Computed values

## diamond cubic silicon (No. 227), nickel interstitial, charge state q = 0
r²SCAN results
remark: rough, as an atom is too loosely held to be harmonic
Ni–Si bond-stretching force constant (3 nearest Si neighbours): 4.4 eV/Å²
Ni–Si stretching force constant for the 4th to 6th nearest Si atoms: 3.3 eV/Å²